Simulation summary

HfTi2Nb2N5 (R-3m), +1.2% uniaxial strain along [11-20] by DFT (PBEsol) → volume per atom 10.3 Å^3/atom
ordered Ge0.75Si0.25 (R3m), strained +3.6% in shear between [0001] and [11-20] by DFT (PBE) (remark: doubtful: the gap is so narrow that the bands may be crossed or inverted) → theoretical bandgap 0.06 eV
ordered GaTe0.5Se0.5 (P-6m2) by PET-OMAD-S+D3(BJ) (machine-learned potential) (remark: without LO-TO splitting) → maximum zone-center phonon frequency (no LO-TO splitting) 298 cm⁻¹
CaIrSi3 (I4mm) by DFT (PBEsol) → ρλ along the c-axis 12.99 10⁻¹⁶ Ω m²
Y4Se3 (R-3m) by DFT (PBEsol) → bulk modulus B 73 GPa
PdCdO2 (Pmna) by DFT (PBE) → formation enthalpy -0.73 eV per atom
ordered Ga0.5Al0.5As0.5Sb0.5 (Pmm2) by revPBE (remark: doubtful: it includes the strain energy of another functional's geometry) → formation enthalpy -0.26 eV per atom
Sr2MnFeO6 (P4/mmm) by PET-OMat-S (machine-learned potential) → softest optical mode frequency at q = 0 (negative if unstable) 73.55 cm⁻¹